Computed values

Mg$_{2}$SiO$_{4}$ (magnesium orthosilicate) in P-3m1, Mo replacing Si, 1 in 6 by PBEsol+U -> net spin magnetization integrated over the cell 2.001 μ_B, largest on-site spin moment 1.740 μ_B